formula, system, functional, remark, result
ceria (CeO2), Rh dopant on a Ce site, r2SCAN, the spin is unsure, "local moment on the Rh atom (charge +5, in its PAW sphere) 1.06 μB; local moment on the Rh atom (charge +4, in its PAW sphere) 0.62 μB; local moment on the Rh atom (charge 0, in its PAW sphere) 0.82 μB"
aluminum nitride (AlN), "Na dopant on an Al site, charge +1, spin 3/2, about C3v symmetry, nucleus: Al with 4 N at 1.86 to 1.90 Å, 3.22 Å from the atom with the most spin, mean of 3 alike", HSE06, the isotropic part lacks core polarization, isotropic ²⁷Al hyperfine coupling a -3.72 MHz; axial ²⁷Al hyperfine coupling b (A∥ = a + 2b) 0.21 MHz